First-principles data

## monoclinic LaSeS (No. 14)
r²SCAN results
volume per atom: 24.6 A^3/atom

## trigonal ordered Cs0.5K0.5BeVO4 (No. 164)
r²SCAN+rVV10 results
shear elastic modulus: 28.5 GPa
Young's modulus: 71.6 GPa

## tetragonal Yb4Sb2O (No. 139)
r²SCAN results
shear elastic modulus: 38.9 GPa
Young's modulus: 96 GPa

## hexagonal TlYSe2 (No. 194)
DFT-LDA results
magnetic moment per atom: 0.00 μB/atom

## tetragonal AgIn5Se8 (No. 111)
GGA-PBE results
density: 5.18 g/cm^3
ΔE vs. competing phases: -1 meV atom⁻¹
E_coh per atom: 3.01 eV atom⁻¹

## monoclinic Ca2Fe2SbO8 (No. 5)
r²SCAN results
magnetic moment per atom: 0.00 μB/atom

## monoclinic RbCoF4 (No. 14)
r²SCAN+U fit to orders results
magnon band width W_mag (fit to spin configurations): 42 meV
θ_CW (fit to energies of magnetic configurations): -324 K
spin-wave velocity (total-energy mapping): 16.9 km/s
molecular-field Néel point (fit to ordered spin states): 321 K

## triclinic P4S16 (No. 2)
r²SCAN+D4 results
lattice energy U_L: 163.6 kJ mol⁻¹

## Zr4GaP (I422)
r²SCAN results
magnetic moment per atom: 0.00 μB/atom

## tetragonal Sr3Pd2O7 (No. 139)
r²SCAN results
volume per atom: 13.3 A^3/atom

## monoclinic Li5GeN3 (No. 12)
r²SCAN+rVV10 results
heat of formation: -0.65 eV atom⁻¹

## tetragonal Li2BeGeO4 (No. 121)
r²SCAN results
magnetic moment per atom: 0.00 μB/atom

## RbTiMo2O8 (P-3m1)
r²SCAN results
heat of formation: -2.43 eV atom⁻¹

## cubic CsSrCl3 (Pm-3m)
r²SCAN0 results
computed E_g^dir: 7.65 eV
density: 2.99 g/cm^3
ΔE vs. competing phases: 15 meV atom⁻¹

## triclinic Cr8O21 (No. 2), element: Li
r²SCAN+U results
average Li intercalation voltage: 3.72 V
interstitial lithium storage capacity: 70 mAh/g

## monoclinic LiLa2O2(AsO4) (No. 5)
r²SCAN results
heat of formation: -2.81 eV atom⁻¹